DFT results

According to r²SCAN, the (111) facet of cubic Ba2MgH6 (Fm-3m) (9.2 Å slab) has a surface energy per unit area of 0.32 J m-2.
According to HSE06, the (10-11) facet of hexagonal HfCu2 (P6/mmm) (11.2 Å slab) (remark: doubtful: it includes the strain energy of another functional's geometry) has a surface energy per unit area of 1.69 J m-2.
According to PET-MAD-S 1.6 (machine-learned potential), the (010) surface of Nb5Al (Cmmm) (13.6 Å film) has a surface energy per unit area of 2.54 J m-2.
At the PBEsol level, the (100) surface of CaPdCd (Pnma) (10.8 Å film) shows a surface energy per unit area of 1.17 J m-2.